Task: estimate the DD-PBE0 on HSE06 geometries result for the N-N pair (N_O–N_O) in o-hafnium oxide (Pca21, orthorhombic) (charge -1, spin 1/2, on the O site with 3 Hf at a mean 2.10 Å and the O site with 4 Hf at a mean 2.18 Å, about C1 symmetry, nucleus: O with 3 Hf at 2.02 to 2.16 Å, 2.71 Å from the atom with the most spin) (remark: this charge is never the stable one; the electron may be partly the host's own).
Answer: isotropic ¹⁷O hyperfine coupling a -8.88 MHz, axial ¹⁷O hyperfine coupling b (A∥ = a + 2b) -5.34 MHz, quadrupole coupling eQVzz/h of ¹⁷O 1.83 MHz and net spin on the atom (in its Voronoi cell) 0.030 electrons

Task: estimate the r2SCAN on HSE06 geometries result for a Pt-for-Al substitution (Pt_Al) in α-alumina (R-3c, rhombohedral) (charge +2, spin 1/2, about C1 symmetry, nucleus: O with 4 Al at 1.84 to 2.05 Å, 3.46 Å from the atom with the most spin) (remark: in a test radical the isotropic part was over 25% off the all-electron value).
Answer: isotropic ¹⁷O hyperfine coupling a -5.59 MHz and axial ¹⁷O hyperfine coupling b (A∥ = a + 2b) -6.25 MHz